Relaxed structures from a DFT study of these cases:
- tetrakis(dimethylamido)hafnium adsorbed on a full inhibitor layer of (3-aminopropyl)triethoxysilane (bound by APTES + H* → SiC7H18NO2* + C2H6O; 1.7 per nm²) on amorphous HfO2 with 6.7 OH per nm²
- the reaction Hf(NMe2)4 → HfC8H24N4(H)* (in which the surface's O-H bond parts, with what it took from the surface in brackets; Hf(NMe2)4 = tetrakis(dimethylamido)hafnium) at a full inhibitor layer of (3-aminopropyl)triethoxysilane (bound by APTES + H* → SiC7H18NO2* + C2H6O; 1.7 per nm²) on amorphous HfO2 with 6.7 OH per nm²
- the reaction [C7H17NO2Si]H* + Hf(NMe2)4 → [C7H17NO2Si]Hf(NMe2)3* + HNMe2 (Hf(NMe2)4 = tetrakis(dimethylamido)hafnium) at a full inhibitor layer of (3-aminopropyl)triethoxysilane (bound by APTES + H* → SiC7H18NO2* + C2H6O; 1.7 per nm²) on amorphous HfO2 with 6.7 OH per nm²
- the reaction O-H* + Hf(NMe2)4 → O-Hf(NMe2)3* + HNMe2 (Hf(NMe2)4 = tetrakis(dimethylamido)hafnium) at a full inhibitor layer of (3-aminopropyl)triethoxysilane (bound by APTES + H* → SiC7H18NO2* + C2H6O; 1.7 per nm²) on amorphous HfO2 with 6.7 OH per nm²
- tetrakis(dimethylamido)hafnium adsorbed on a full inhibitor layer of (3-aminopropyl)triethoxysilane (bound by APTES + H* → SiC7H18NO2* + C2H6O; 1.7 per nm²), less one molecule per cell, on amorphous HfO2 with 6.7 OH per nm²
- the reaction Hf(NMe2)4 → HfC8H24N4(H)* (in which the surface's O-H bond parts, with what it took from the surface in brackets; Hf(NMe2)4 = tetrakis(dimethylamido)hafnium) at a full inhibitor layer of (3-aminopropyl)triethoxysilane (bound by APTES + H* → SiC7H18NO2* + C2H6O; 1.7 per nm²), less one molecule per cell, on amorphous HfO2 with 6.7 OH per nm²
- the reaction O-H* + Hf(NMe2)4 → O-Hf(NMe2)3* + HNMe2 (Hf(NMe2)4 = tetrakis(dimethylamido)hafnium) at a full inhibitor layer of (3-aminopropyl)triethoxysilane (bound by APTES + H* → SiC7H18NO2* + C2H6O; 1.7 per nm²), less one molecule per cell, on amorphous HfO2 with 6.7 OH per nm²
- the reaction [C7H17NO2Si]H* + Hf(NMe2)4 → [C7H17NO2Si]Hf(NMe2)3* + HNMe2 (Hf(NMe2)4 = tetrakis(dimethylamido)hafnium) at a full inhibitor layer of (3-aminopropyl)triethoxysilane (bound by APTES + H* → SiC7H18NO2* + C2H6O; 1.7 per nm²), less one molecule per cell, on amorphous HfO2 with 6.7 OH per nm²

They can include metastable forms and reference structures, such as a clean host or a free molecule. Learned potentials proposed many of the starting structures, and made any amorphous part.

A slab (C14H48Hf28N2O67Si2), relaxed in r2SCAN+rVV10 with the first 49 atoms held:
161
Lattice="11.0452 0 0 -0.3012 10.8186 0 0 0 32.5" pbc="T T F"
H 3.936 6.808 6
O 4.147 7.473 6.655
H 0.503 1.544 7.021
H 2.618 3.776 7.005
O 1.034 0.885 7.479
O 1.971 3.436 7.627
H 6.892 8.544 7.691
O 1.544 9.102 7.869
O 9.528 8.735 8.066
Hf 3.057 7.979 8.209
H 4.377 10.627 8.22
O 2.018 6.307 8.3
O 4.565 9.685 8.312
O 6.901 8.257 8.61
Hf -0.088 9.996 8.559
O 10.165 4.413 8.75
Hf 2.333 1.742 8.914
O 4.261 1.958 8.916
Hf 1.026 4.792 8.981
H 6.879 6.044 8.958
O 9.872 0.572 9.287
O 6.962 5.309 9.578
O 7.571 2.533 9.751
Hf 8.725 8.243 9.782
O 1.72 0.124 9.932
Hf 5.617 9.168 10.042
O 1.548 3.061 10.13
Hf 8.717 4.309 10.109
O 3.958 7.954 10.117
Hf 5.618 2.347 10.356
O 9.403 6.454 10.389
O 10.53 9.066 10.431
O 5.564 0.263 10.567
Hf 8.797 1.012 10.78
O 7.66 9.826 10.836
O 0.983 5.385 10.872
O 5.046 4.194 10.951
O 6.887 7.56 10.973
O 9.74 2.813 11.216
Hf 6.206 5.764 11.69
O 1.466 8.172 11.661
Hf 0.733 10.249 11.7
Hf -0.152 6.857 11.828
Hf 0.517 3.438 11.92
O 7.726 4.499 11.956
O 4.279 2.079 12.061
O 6.846 1.814 12.203
Hf 3.387 7.977 12.179
O 5.192 9.052 12.168
O 9.968 0.158 12.245
O 0.986 1.481 12.334
O 4.179 6.11 12.34
O 2.792 10.162 12.537
Hf 5.176 0.296 12.639
O 10.288 5.033 12.585
Hf 4.038 3.991 12.797
O 9.393 8.088 12.786
Hf 7.362 8.73 12.773
O 2.085 3.894 13.152
O 6.727 6.9 13.49
Hf 7.476 3.12 13.611
O 5.786 4.256 13.646
O 6.668 10.473 13.569
O 0.452 9.886 13.711
O 0.381 6.861 13.905
Hf 10.777 1.056 13.96
O 8.853 1.715 14.241
O -0.078 3.152 14.221
O 3.024 8.109 14.237
O 4.37 0.168 14.508
Hf 10.228 5.147 14.563
Hf 10.147 8.57 14.722
Hf 2.227 10.07 14.739
O 8.283 4.695 14.808
O 7.958 8.761 14.853
O 1.57 1.216 15.043
H 5.833 4.823 15.018
O 3.207 5.182 15.017
Hf 1.862 3.309 15.134
O 6.57 1.909 15.173
O 3.892 2.853 15.21
Hf 7.966 0.166 15.27
O 9.672 10.491 15.336
Hf 7.416 6.702 15.39
Hf 1.945 6.791 15.352
O 9.456 6.822 15.626
O 0.746 5.05 15.817
O 5.911 5.258 15.946
O 0.989 8.597 15.852
Hf 4.91 1.302 16.05
O 6.077 10.582 16.637
Hf 4.156 4.654 16.814
H 5.981 9.627 16.825
O 3.018 10.644 16.76
H 0.254 0.911 16.945
H 8.677 4.27 16.927
O 6.685 7.711 16.952
O 3.043 6.518 17.098
O 2.328 3.558 17.233
N 8.708 1.228 17.327
H 9.097 2.176 17.269
H 10.087 4.87 17.47
O 4.888 2.685 17.632
H 1.63 4.117 17.595
N 9.314 4.261 17.724
H 7.828 1.354 17.82
H 3.172 7.198 17.781
H 6.307 7.374 17.775
H 9.17 10.18 17.931
C 0.045 0.776 18.006
H 0.296 9.534 18.093
C 9.616 0.416 18.185
Si 2.478 10.368 18.266
H 4.394 2.509 18.442
H 0.257 1.73 18.5
C 0.635 10.474 18.549
H 6.955 3.492 18.565
O 4.676 5.177 18.688
H 8.107 5.76 18.678
O 2.909 8.821 18.697
C 8.611 4.804 18.894
H 9.337 0.529 19.24
O 3.586 0.559 19.306
H 5.629 0.858 19.35
C 7.593 3.796 19.402
H 7.115 9.475 19.398
H 1.954 6.389 19.457
H 0.656 7.597 19.515
H 8.418 8.294 19.485
H 4.819 10.012 19.642
H 0.476 10.361 19.63
H 8.137 2.9 19.73
H 9.352 5.008 19.675
O 6.049 7.089 19.769
C 4.872 0.24 19.851
Si 5.418 5.589 20.033
C 1.575 7.257 19.999
C 2.612 8.361 20.028
C 7.669 8.824 20.078
C 6.711 4.334 20.533
H 3.543 7.992 20.466
H 2.26 9.198 20.643
C 6.737 7.849 20.757
H 8.181 9.443 20.819
H 6.162 3.496 20.983
H 2.718 4.612 21.023
H 1.337 6.945 21.018
C 4.882 0.508 21.339
H 7.331 4.733 21.346
O 4.392 5.788 21.307
H 7.301 7.183 21.424
H 5.998 8.377 21.374
H 4.607 1.545 21.543
H 5.879 0.328 21.748
C 3.516 4.765 21.761
H 4.057 3.813 21.855
H 3.872 10.678 21.856
H 2.405 6.107 23.022
C 2.938 5.158 23.101
H 2.242 4.396 23.457
H 3.734 5.276 23.839

A slab (C14H48Hf28N2O67Si2), relaxed in r2SCAN+rVV10 with the first 49 atoms held:
161
Lattice="11.0452 0 0 -0.3012 10.8186 0 0 0 32.5" pbc="T T F"
H 3.936 6.808 6
O 4.147 7.473 6.655
H 0.503 1.544 7.021
H 2.618 3.776 7.005
O 1.034 0.885 7.479
O 1.971 3.436 7.627
H 6.892 8.544 7.691
O 1.544 9.102 7.869
O 9.528 8.735 8.066
Hf 3.057 7.979 8.209
H 4.377 10.627 8.22
O 2.018 6.307 8.3
O 4.565 9.685 8.312
O 6.901 8.257 8.61
Hf -0.088 9.996 8.559
O 10.165 4.413 8.75
Hf 2.333 1.742 8.914
O 4.261 1.958 8.916
Hf 1.026 4.792 8.981
H 6.879 6.044 8.958
O 9.872 0.572 9.287
O 6.962 5.309 9.578
O 7.571 2.533 9.751
Hf 8.725 8.243 9.782
O 1.72 0.124 9.932
Hf 5.617 9.168 10.042
O 1.548 3.061 10.13
Hf 8.717 4.309 10.109
O 3.958 7.954 10.117
Hf 5.618 2.347 10.356
O 9.403 6.454 10.389
O 10.53 9.066 10.431
O 5.564 0.263 10.567
Hf 8.797 1.012 10.78
O 7.66 9.826 10.836
O 0.983 5.385 10.872
O 5.046 4.194 10.951
O 6.887 7.56 10.973
O 9.74 2.813 11.216
Hf 6.206 5.764 11.69
O 1.466 8.172 11.661
Hf 0.733 10.249 11.7
Hf -0.152 6.857 11.828
Hf 0.517 3.438 11.92
O 7.726 4.499 11.956
O 4.279 2.079 12.061
O 6.846 1.814 12.203
Hf 3.387 7.977 12.179
O 5.192 9.052 12.168
O 9.959 0.163 12.249
O 0.982 1.475 12.343
O 4.173 6.108 12.338
O 2.814 10.162 12.542
O 10.294 5.028 12.586
Hf 5.177 0.307 12.662
Hf 4.009 4.009 12.742
O 9.395 8.08 12.78
Hf 7.371 8.725 12.75
O 2.088 3.817 13.189
O 6.727 6.887 13.463
O 6.679 10.456 13.541
Hf 7.439 3.078 13.655
O 5.717 4.178 13.677
O 0.465 9.884 13.707
O 0.39 6.844 13.898
Hf 10.779 1.061 13.981
O 3.022 8.106 14.236
O 8.852 1.72 14.303
O -0.089 3.158 14.255
O 4.358 0.317 14.515
Hf 10.218 5.141 14.568
Hf 10.171 8.557 14.721
Hf 2.264 10.096 14.696
O 8.257 4.69 14.799
O 7.94 8.745 14.851
H 5.766 4.915 14.955
O 3.198 5.118 15.032
O 1.526 1.214 15.109
O 6.563 1.815 15.177
Hf 1.849 3.337 15.215
Hf 7.938 0.118 15.256
O 9.66 10.468 15.302
Hf 7.407 6.74 15.359
Hf 1.949 6.791 15.369
O 3.797 2.78 15.582
O 9.441 6.814 15.622
O 0.73 5.064 15.838
O 5.852 5.399 15.857
O 0.943 8.551 15.851
Hf 4.941 1.251 16.245
H 8.247 4.092 16.643
O 3.03 10.421 16.637
O 6.055 10.465 16.594
Hf 4.215 4.608 16.826
H 6.012 9.501 16.795
O 6.573 7.734 16.93
H 10.421 1.789 17.072
O 3.072 6.55 17.092
H -0.222 10.268 17.223
O 5.5 2.961 17.417
O 2.325 3.687 17.36
H 5.893 7.251 17.413
N 8.656 0.759 17.509
H 6.454 3.17 17.506
N 8.273 3.764 17.611
H 8.036 1.548 17.712
H 1.699 4.31 17.746
H 9.212 3.419 17.771
C 10.026 1.17 17.886
H 3.183 7.126 17.856
H 1.451 1.612 18.028
C 11.013 0.04 18.129
H 8.039 10.815 18.104
H 7.137 5.413 18.154
Si 2.591 10.593 18.173
O 4.131 0.863 18.507
C 1.307 0.659 18.553
C 7.967 4.835 18.563
O 4.821 5.338 18.64
H 8.804 5.533 18.707
H 9.995 1.795 18.79
H 0.618 7.594 18.86
H 10.332 10.189 18.91
O 2.739 9.175 18.966
H 4.378 2.699 19.379
H 1.277 0.931 19.614
H 1.923 6.661 19.627
C 4.219 1.674 19.699
H 6.86 3.412 19.693
H 6.382 7.972 19.662
C 1.215 7.48 19.768
C 7.53 4.252 19.9
H 5.025 9.069 19.87
H 6.276 1.149 20.022
C 1.944 8.767 20.085
H 3.263 1.635 20.227
Si 5.051 5.644 20.189
H 1.228 9.554 20.343
H 8.4 3.835 20.423
C 5.591 8.274 20.362
C 5.342 1.197 20.585
H 0.554 7.214 20.596
O 4.686 7.198 20.608
C 6.814 5.302 20.75
H 7.405 6.224 20.752
H 2.621 8.625 20.931
H 5.137 0.208 20.994
O 3.997 4.713 21.044
H 5.475 1.896 21.414
H 6.857 9.609 21.493
C 6.194 8.757 21.665
H 6.767 4.984 21.798
H 6.771 7.963 22.143
H 1.701 5.178 22.315
C 3.825 4.866 22.447
H 2.66 6.666 22.351
H 5.409 9.066 22.357
C 2.574 5.659 22.759
H 3.761 3.862 22.881
H 4.698 5.359 22.895
H 2.424 5.728 23.838

A slab (C22H72Hf29N6O67Si2), relaxed in r2SCAN+rVV10 with the first 49 atoms held:
198
Lattice="11.0452 0 0 -0.3012 10.8186 0 0 0 35" pbc="T T F"
H 3.936 6.808 6
O 4.147 7.473 6.655
H 0.503 1.544 7.021
H 2.618 3.776 7.005
O 1.034 0.885 7.479
O 1.971 3.436 7.627
H 6.892 8.544 7.691
O 1.544 9.102 7.869
O 9.528 8.735 8.066
Hf 3.057 7.979 8.209
H 4.377 10.627 8.22
O 2.018 6.307 8.3
O 4.565 9.685 8.311
O 6.901 8.257 8.61
Hf -0.088 9.996 8.559
O 10.165 4.413 8.75
Hf 2.333 1.742 8.914
O 4.261 1.958 8.916
Hf 1.026 4.792 8.981
H 6.879 6.044 8.958
O 9.872 0.572 9.287
O 6.962 5.309 9.578
O 7.571 2.533 9.751
Hf 8.725 8.243 9.782
O 1.72 0.124 9.932
Hf 5.617 9.168 10.042
O 1.548 3.061 10.13
Hf 8.717 4.309 10.109
O 3.958 7.954 10.117
Hf 5.618 2.347 10.356
O 9.403 6.454 10.389
O 10.53 9.066 10.431
O 5.564 0.263 10.567
Hf 8.797 1.012 10.78
O 7.66 9.826 10.836
O 0.983 5.385 10.872
O 5.046 4.194 10.951
O 6.887 7.56 10.973
O 9.74 2.813 11.216
Hf 6.206 5.764 11.69
O 1.466 8.172 11.661
Hf 0.733 10.249 11.7
Hf -0.152 6.857 11.828
Hf 0.517 3.438 11.92
O 7.726 4.499 11.956
O 4.279 2.079 12.061
O 6.846 1.814 12.203
Hf 3.387 7.977 12.179
O 5.192 9.052 12.168
O 9.956 0.163 12.246
O 0.982 1.473 12.33
O 4.164 6.103 12.341
O 10.292 5.024 12.579
O 2.837 10.155 12.567
Hf 5.171 0.316 12.679
Hf 4.017 4.007 12.678
O 9.396 8.064 12.778
Hf 7.361 8.716 12.771
O 2.116 3.821 13.215
O 6.703 6.879 13.467
O 6.638 10.451 13.575
Hf 7.384 3.068 13.698
O 5.64 4.119 13.712
O 0.459 9.861 13.696
O 0.407 6.801 13.911
Hf 10.753 1.047 13.975
O 10.949 3.144 14.218
O 3.034 8.07 14.241
O 8.819 1.71 14.338
O 4.259 0.573 14.5
Hf 10.209 5.124 14.564
Hf 10.171 8.532 14.728
Hf 2.256 10.14 14.673
O 8.245 4.672 14.767
O 7.937 8.739 14.837
O 1.515 1.185 15.05
O 6.509 1.851 15.21
Hf 1.856 3.354 15.186
H 5.612 4.93 15.156
Hf 7.912 0.114 15.285
O 3.202 4.967 15.301
O 9.65 10.452 15.288
Hf 7.361 6.71 15.387
Hf 1.992 6.765 15.396
O 9.425 6.786 15.611
O 0.938 8.502 15.847
O 0.742 4.978 15.851
O 5.803 5.434 15.986
Hf 4.874 1.315 16.328
O 3.349 2.706 16.425
H 8.331 3.712 16.409
O 3.087 10.349 16.56
O 5.988 10.509 16.586
H 5.952 9.551 16.814
O 6.639 7.799 16.923
H 10.434 1.554 17.066
O 2.975 6.601 17.204
Hf 4.205 4.656 17.331
H -0.171 9.998 17.333
H 6.554 3.101 17.428
N 8.267 3.458 17.394
O 5.571 2.989 17.491
H 6.058 7.276 17.508
N 8.727 0.434 17.567
H 1.566 1.324 17.595
H 9.126 2.99 17.647
H 10.812 4.282 17.725
H 7.275 5.228 17.8
H 10.665 6.573 17.835
H 3.1 7.364 17.795
C 10.082 0.943 17.906
H 8.025 1.025 18.004
H 8.3 10.326 17.971
Si 2.707 10.431 18.12
C 8.104 4.654 18.213
H 8.984 5.301 18.215
C -0.215 10.696 18.17
C 1.443 0.559 18.374
O 4.272 0.642 18.549
H 1.678 5.537 18.535
O 5.328 5.945 18.57
H 0.966 3.387 18.686
C 0.217 4.176 18.714
O 2.857 8.934 18.743
H 10.027 1.593 18.789
C -0.001 6.58 18.865
O 3.265 4.265 19.037
H 0.557 7.506 19.002
N 0.863 5.426 19.134
H 10.548 10.12 19.061
H 5.469 10.164 19.135
H 6.13 1.093 19.215
H 1.475 1.107 19.317
C 5.38 0.324 19.42
H 10.496 3.894 19.432
H 8.08 8.021 19.389
H 10.188 6.584 19.544
H 6.878 3.576 19.555
C 7.74 4.244 19.626
H 7.286 9.568 19.629
Si 5.855 6.354 20.015
H 8.555 3.653 20.058
H 2.405 7.433 20.053
C 2.731 8.474 20.098
C 7.434 8.582 20.077
O 6.152 7.976 20.173
H 8.28 6.148 20.432
C 7.435 5.456 20.499
H 3.73 8.471 20.529
H 0.744 9.19 20.566
H 2.03 10.367 20.82
C 5 0.358 20.876
C 1.774 9.315 20.9
H 5.645 3.617 20.999
Hf 2.616 4.473 20.97
H 0.638 1.04 21.11
H 4.473 1.284 21.109
O 4.634 6.087 21.137
H 0.34 7.016 21.162
H 4.081 10.33 21.157
H 9.032 9.282 21.345
H 2.361 1.369 21.446
H 10.116 2.727 21.403
N 1.152 3.065 21.438
C 8.083 8.745 21.437
H 5.908 0.307 21.481
H 10.59 4.428 21.517
H 7.39 5.165 21.551
C 1.342 1.665 21.69
C 10.857 3.422 21.838
H 8.29 7.78 21.903
C 5.374 3.382 22.024
H 1.822 9.048 21.953
H 7.432 9.312 22.105
N 3.939 3.411 22.19
C 0.521 6.692 22.18
H 5.792 2.396 22.258
N 1.691 5.856 22.281
H 4.847 8.598 22.359
H 10.655 6.177 22.539
C 4.953 6.447 22.508
H 6.041 6.441 22.631
H 1.165 1.399 22.747
H 5.89 4.086 22.694
H 0.608 7.59 22.814
H 3.319 7.797 22.816
H 10.718 3.369 22.932
C 4.402 7.786 22.932
H 4.544 5.652 23.131
H 3.92 1.72 23.466
C 3.612 2.779 23.453
H 2.544 2.825 23.656
C 1.885 5.6 23.7
H 2.764 4.991 23.895
H 4.64 7.942 23.987
H 1.018 5.082 24.145
H 4.136 3.264 24.294
H 2.006 6.542 24.262

A slab (C20H65Hf29N5O67Si2), relaxed in r2SCAN+rVV10 with the first 49 atoms held:
188
Lattice="11.0452 0 0 -0.3012 10.8186 0 0 0 35" pbc="T T F"
H 3.936 6.808 6
O 4.147 7.473 6.655
H 0.503 1.544 7.021
H 2.618 3.776 7.005
O 1.034 0.885 7.479
O 1.971 3.436 7.627
H 6.892 8.544 7.691
O 1.544 9.102 7.869
O 9.528 8.735 8.066
Hf 3.057 7.979 8.209
H 4.377 10.627 8.22
O 2.018 6.307 8.3
O 4.565 9.685 8.311
O 6.901 8.257 8.61
Hf -0.088 9.996 8.559
O 10.165 4.413 8.75
Hf 2.333 1.742 8.914
O 4.261 1.958 8.916
Hf 1.026 4.792 8.981
H 6.879 6.044 8.958
O 9.872 0.572 9.287
O 6.962 5.309 9.578
O 7.571 2.533 9.751
Hf 8.725 8.243 9.782
O 1.72 0.124 9.932
Hf 5.617 9.168 10.042
O 1.548 3.061 10.13
Hf 8.717 4.309 10.109
O 3.958 7.954 10.117
Hf 5.618 2.347 10.356
O 9.403 6.454 10.389
O 10.53 9.066 10.431
O 5.564 0.263 10.567
Hf 8.797 1.012 10.78
O 7.66 9.826 10.836
O 0.983 5.385 10.872
O 5.046 4.194 10.951
O 6.887 7.56 10.973
O 9.74 2.813 11.216
Hf 6.206 5.764 11.69
O 1.466 8.172 11.661
Hf 0.733 10.249 11.7
Hf -0.152 6.857 11.828
Hf 0.517 3.438 11.92
O 7.726 4.499 11.956
O 4.279 2.079 12.061
O 6.846 1.814 12.203
Hf 3.387 7.977 12.179
O 5.192 9.052 12.168
O 9.969 0.156 12.235
O 0.989 1.474 12.324
O 4.168 6.106 12.342
O 10.297 5.029 12.589
O 2.84 10.158 12.571
Hf 5.175 0.312 12.679
Hf 4.018 4.005 12.675
O 9.4 8.069 12.776
Hf 7.365 8.725 12.766
O 2.117 3.828 13.21
O 6.707 6.881 13.458
O 6.647 10.459 13.569
Hf 7.403 3.071 13.69
O 5.646 4.121 13.702
O 0.468 9.866 13.701
O 0.4 6.8 13.926
Hf 10.762 1.044 13.964
O 10.952 3.141 14.194
O 3.017 8.075 14.248
O 8.833 1.708 14.295
O 4.297 0.534 14.517
Hf 10.208 5.125 14.582
Hf 10.166 8.537 14.731
Hf 2.265 10.146 14.692
O 8.245 4.673 14.769
O 7.943 8.745 14.831
O 1.525 1.195 15.044
H 5.656 4.896 15.107
O 6.541 1.874 15.216
Hf 1.842 3.35 15.167
Hf 7.933 0.127 15.278
O 3.175 5.007 15.278
O 9.654 10.456 15.29
Hf 7.354 6.719 15.366
Hf 1.958 6.791 15.41
O 9.414 6.793 15.612
O 0.716 4.937 15.892
O 5.811 5.405 15.947
O 0.924 8.522 15.859
Hf 4.919 1.317 16.326
O 3.421 2.73 16.314
H 8.424 4.037 16.564
O 3.069 10.403 16.595
O 6.052 10.524 16.603
H 10.534 1.808 16.791
O 6.491 7.823 16.814
H 5.983 9.554 16.791
Hf 4.171 4.685 17.202
O 2.959 6.621 17.192
H -0.139 10.286 17.241
N 8.763 0.892 17.441
H 5.875 7.305 17.362
O 5.59 3.045 17.489
H 6.537 3.262 17.458
N 8.497 3.866 17.567
C 10.17 1.301 17.692
H 1.675 1.621 17.738
H 8.187 1.714 17.653
H 9.463 3.621 17.757
H 7.266 5.513 17.848
H 3.053 7.334 17.841
C 0.085 0.183 18.058
H 8.493 0.18 18.118
Si 2.666 10.556 18.148
C 8.145 5.071 18.319
H 8.941 5.828 18.312
C 1.459 0.779 18.411
O 4.339 0.68 18.471
H 10.194 2.027 18.508
O 5.211 5.944 18.501
H 1.161 5.734 18.657
O 2.688 9.081 18.821
O 3.186 4.108 18.874
H 10.423 10.463 18.921
H 7.473 8.515 19.037
H 6.376 9.885 19.087
H 10.645 5.203 19.299
H 1.47 1.229 19.41
C 0.466 5.856 19.488
H 0.083 6.886 19.456
H 5.896 1.351 19.604
C 4.811 1.254 19.702
H 6.999 3.932 19.687
C 7.766 4.711 19.745
C 6.754 9.042 19.676
H 4.396 2.261 19.767
Si 5.598 6.564 19.909
H 2.269 7.505 20.034
O 5.631 8.21 19.957
H 0.185 8.835 20.009
H 10.902 3.323 20.103
C 2.328 8.589 20.114
H 8.631 4.261 20.248
H 8.002 6.73 20.43
C 7.257 5.93 20.517
C 1.022 9.143 20.635
H 10.764 1.644 20.656
H 1.034 10.23 20.682
H 8.252 10.198 20.709
Hf 2.709 4.261 20.761
N 1.097 5.534 20.755
H 3.146 8.811 20.798
H 4.554 10.21 20.766
C 4.44 0.393 20.877
C 0.045 2.658 20.948
C 7.416 9.533 20.948
H 3.356 0.328 20.98
O 4.347 6.198 20.977
H 5.682 3.527 21.204
N 1.438 2.68 21.34
H 7.808 8.701 21.537
H 10.238 5.334 21.649
H 7.193 5.712 21.588
H 0.842 8.771 21.645
H 6.711 10.088 21.57
H 4.821 0.835 21.797
H 10.423 2.964 21.771
C 0.192 5.741 21.862
H 0.054 6.807 22.101
H 1.217 0.74 22.158
C 5.365 3.499 22.249
H 5.075 7.669 22.237
C 4.518 6.73 22.317
C 1.601 1.736 22.425
N 3.952 3.743 22.377
H 2.578 7.682 22.486
H 2.644 1.633 22.707
H 5.657 2.515 22.655
H 5.981 4.233 22.797
H 0.556 5.247 22.768
H 5.118 6.022 22.891
C 3.207 6.978 23.022
H 2.645 6.057 23.166
H 1.032 2.04 23.321
C 3.572 3.709 23.768
H 2.496 3.861 23.89
H 3.42 7.39 24.011
H 3.817 2.745 24.247
H 4.088 4.487 24.357

A slab (C14H48Hf28N2O67Si2), relaxed in r2SCAN+rVV10 with the first 49 atoms held:
161
Lattice="11.0452 0 0 -0.3012 10.8186 0 0 0 32.5" pbc="T T F"
H 3.936 6.808 6
O 4.147 7.473 6.655
H 0.503 1.544 7.021
H 2.618 3.776 7.005
O 1.034 0.885 7.479
O 1.971 3.436 7.627
H 6.892 8.544 7.691
O 1.544 9.102 7.869
O 9.528 8.735 8.066
Hf 3.057 7.979 8.209
H 4.377 10.627 8.22
O 2.018 6.307 8.3
O 4.565 9.685 8.312
O 6.901 8.257 8.61
Hf -0.088 9.996 8.559
O 10.165 4.413 8.75
Hf 2.333 1.742 8.914
O 4.261 1.958 8.916
Hf 1.026 4.792 8.981
H 6.879 6.044 8.958
O 9.872 0.572 9.287
O 6.962 5.309 9.578
O 7.571 2.533 9.751
Hf 8.725 8.243 9.782
O 1.72 0.124 9.932
Hf 5.617 9.168 10.042
O 1.548 3.061 10.13
Hf 8.717 4.309 10.109
O 3.958 7.954 10.117
Hf 5.618 2.347 10.356
O 9.403 6.454 10.389
O 10.53 9.066 10.431
O 5.564 0.263 10.567
Hf 8.797 1.012 10.78
O 7.66 9.826 10.836
O 0.983 5.385 10.872
O 5.046 4.194 10.951
O 6.887 7.56 10.973
O 9.74 2.813 11.216
Hf 6.206 5.764 11.69
O 1.466 8.172 11.661
Hf 0.733 10.249 11.7
Hf -0.152 6.857 11.828
Hf 0.517 3.438 11.92
O 7.726 4.499 11.956
O 4.279 2.079 12.061
O 6.846 1.814 12.203
Hf 3.387 7.977 12.179
O 5.192 9.052 12.168
O 9.978 0.181 12.245
O 1.003 1.502 12.357
O 4.182 6.125 12.363
O 2.774 10.171 12.544
Hf 5.191 0.299 12.633
O 10.286 5.041 12.599
Hf 4.036 3.936 12.83
O 9.398 8.104 12.789
Hf 7.367 8.737 12.764
O 2.058 4.038 13.173
O 6.746 6.913 13.479
Hf 7.476 3.151 13.593
O 5.801 4.316 13.631
O 6.687 10.484 13.552
O 0.444 9.907 13.719
O 0.38 6.878 13.921
Hf 10.774 1.076 13.98
O -0.06 3.167 14.238
O 3.004 8.103 14.243
O 8.848 1.745 14.266
O 4.416 0.075 14.502
Hf 10.243 5.163 14.579
Hf 10.135 8.595 14.723
Hf 2.228 10.072 14.728
O 3.839 2.747 14.752
O 8.287 4.711 14.817
O 7.951 8.776 14.858
H 5.784 4.889 15.008
O 1.543 1.236 15.088
O 6.533 1.931 15.1
Hf 1.887 3.335 15.126
O 3.232 5.2 15.211
Hf 7.928 0.197 15.268
O 9.643 10.512 15.344
Hf 7.425 6.738 15.372
Hf 1.921 6.818 15.384
O 9.463 6.845 15.635
O 0.771 5.052 15.832
Hf 4.809 1.422 15.914
O 5.888 5.351 15.921
O 0.987 8.623 15.858
O 5.979 10.7 16.605
O 2.982 10.769 16.727
H 8.774 4.173 16.753
H 5.789 9.765 16.795
O 6.633 7.738 16.928
H 0.07 1.005 16.969
Hf 4.192 4.949 16.985
O 2.628 3.486 17.198
O 3.008 6.741 17.187
O 5.181 3.024 17.345
H 6.128 3.21 17.308
N 8.566 1.192 17.395
H 8.901 2.166 17.428
H 10.25 4.419 17.404
N 9.307 4.107 17.62
H 6.059 7.3 17.568
H 3.094 7.48 17.816
H 7.658 1.196 17.852
H 2.694 2.794 17.873
H 0.241 9.557 17.908
H 9.07 10.14 17.934
C 10.95 0.782 18.023
C 9.493 0.373 18.219
H 8.127 5.801 18.198
Si 2.376 10.549 18.217
C 0.534 10.466 18.446
H 0.108 1.699 18.586
C 8.702 4.972 18.642
O 5.045 5.635 18.681
O 2.992 9.118 18.781
H 5.3 0.948 19.021
H 7.046 3.647 19.004
O 3.223 0.989 19.146
H 9.502 5.439 19.225
H 7.093 9.09 19.184
H 9.227 0.448 19.281
H 0.386 10.252 19.515
C 7.809 4.178 19.583
H 7.998 7.651 19.622
H 0.779 7.829 19.617
H 2.119 6.666 19.673
C 4.509 0.994 19.78
H 4.592 3.135 19.979
C 7.227 8.346 19.974
H 8.426 3.406 20.057
Si 5.636 6.073 20.11
C 1.697 7.556 20.141
C 2.692 8.698 20.128
O 5.984 7.678 20.153
H 4.607 0.097 20.403
C 4.647 2.246 20.61
C 7.124 5.05 20.641
H 3.637 8.391 20.575
H 2.305 9.55 20.702
H 5.612 2.25 21.123
H 7.873 5.693 21.123
H 8.596 9.534 21.143
O 4.426 5.862 21.205
H 1.446 7.296 21.172
C 7.651 8.999 21.272
H 3.855 2.301 21.358
H 6.751 4.398 21.44
H 6.893 9.711 21.606
H 7.785 8.251 22.057
C 4.645 5.997 22.603
H 4.796 8.147 22.638
H 5.703 5.829 22.849
H 3.16 7.531 22.917
H 4.073 5.206 23.098
C 4.218 7.357 23.119
H 4.376 7.415 24.199
